Task: estimate the BEEF-vdW result for Hf₃PTe₃ [P2₁/m].
Answer: density of states within about 0.4 eV of the Fermi level 0.381 states/eV per atom

Task: estimate the r²SCAN+D3(BJ) result for S_N in Hf₂CN [I4₁/amd] (1 in every 8 substituted).
Answer: density of states within about 0.4 eV of the Fermi level 0.217 states/eV per atom

Task: estimate the r2SCAN result for Ge_Bi in LaBiRu₂O₆ [R3] (1 in every 4 substituted) (remark: doubtful: the average over energy may be far from the value at the Fermi level itself, and can even change the other way).
Answer: density of states within about 0.4 eV of the Fermi level 0.727 states/eV per atom

Q: What does vdW-DF3-opt1 give for a neutral Cu vacancy in Sc2CuAl [P4/mmm] (32-atom cell)?
A: The density of states within about 0.4 eV of the Fermi level is 0.789 states/eV per atom.

Q: What does HSE12s give for MoAl₁₂ [Im3̄] (remark: doubtful)?
A: The density of states within about 0.4 eV of the Fermi level is 0.258 states/eV per atom.

Task: estimate the PBEsol result for Ge substituting for Au in L10 AuCu [P4/mmm] (12.5% Ge).
Answer: density of states within about 0.4 eV of the Fermi level 0.317 states/eV per atom

Task: estimate the PBEsol result for a neutral Zr vacancy in ZrRh2Cu [Fm-3m] (32-atom cell).
Answer: density of states within about 0.4 eV of the Fermi level 0.783 states/eV per atom

Task: estimate the r2SCAN result for neutral Pt_Sc in Mg₂Sc₂Pt₃ [R3̄m] (simulation box of 49 atoms).
Answer: density of states within about 0.4 eV of the Fermi level 0.441 states/eV per atom

Task: estimate the LDA result for neutral V_Sb in Ti₅GaSb₂ [I4/mcm] (simulation box of 32 atoms).
Answer: density of states within about 0.4 eV of the Fermi level 1.029 states/eV per atom

Q: What does PBEsol give for L12 Ni3Ge [Pm-3m]?
A: The density of states within about 0.4 eV of the Fermi level is 0.685 states/eV per atom.

Task: estimate the AM05 result for Hf₆N₅ [C2/m].
Answer: density of states within about 0.4 eV of the Fermi level 0.337 states/eV per atom

Task: estimate the LDA result for MoMnCo₂ [P4/mmm].
Answer: density of states within about 0.4 eV of the Fermi level 0.987 states/eV per atom, spin polarisation near the Fermi level 0.46 % and largest spin moment on one atom 1.074 μB

Q: What does LAK give for Rh₂AuIn [P4/mmm]?
A: The density of states within about 0.4 eV of the Fermi level is 0.812 states/eV per atom.

Q: What does BEEF-vdW give for NpTe [Fm-3m]?
A: The density of states within about 0.4 eV of the Fermi level is 2.600 states/eV per atom, the spin polarisation near the Fermi level is 85.66 % and the largest spin moment on one atom is 4.217 μB.

Task: estimate the r²SCAN+rVV10 result for Sn_Al (next to 12 Al) in Cu₂Al₅ [R3̄m] (1 in every 35 substituted).
Answer: density of states within about 0.4 eV of the Fermi level 0.332 states/eV per atom

Task: estimate the r²SCAN+rVV10+SOC result for ScTiPd₂ [P4/mmm].
Answer: density of states within about 0.4 eV of the Fermi level 1.036 states/eV per atom

Q: What does HSE06 give for a neutral Ti vacancy (next to 8 Si, 2 Ti and 2 V) in ZrTi3V2Si6 [Pm] (24-atom cell)?
A: The density of states within about 0.4 eV of the Fermi level is 0.468 states/eV per atom.

Task: estimate the LAK result for Au5SiSb [P4/mmm] (remark: doubtful).
Answer: density of states within about 0.4 eV of the Fermi level 0.274 states/eV per atom

Q: What does r2SCAN give for Zn_Cu in CaY₂Cu [P4/mmm] (1 in every 8 substituted)?
A: The density of states within about 0.4 eV of the Fermi level is 1.034 states/eV per atom.

Task: estimate the rVV10 result for B_N (site 2 of 2) in Ti₇C₃N₄ [R3̄m] (x_B = 25%).
Answer: density of states within about 0.4 eV of the Fermi level 0.354 states/eV per atom

Q: What does OFR2 give for Ag_Pd (site 2 of 3) in Ba₂Pd₄As₃Bi [C222] (1 in every 12 substituted)?
A: The density of states within about 0.4 eV of the Fermi level is 0.520 states/eV per atom.

Task: estimate the PBEsol result for Y3Pd4Ga4 [Immm].
Answer: density of states within about 0.4 eV of the Fermi level 0.558 states/eV per atom

Task: estimate the BEEF-vdW result for Au₄In₅Sn₃ [I4̄2m].
Answer: density of states within about 0.4 eV of the Fermi level 0.344 states/eV per atom

Task: estimate the HSE06 result for TiWMo₂Co₁₂ [P6̄m2].
Answer: density of states within about 0.4 eV of the Fermi level 0.455 states/eV per atom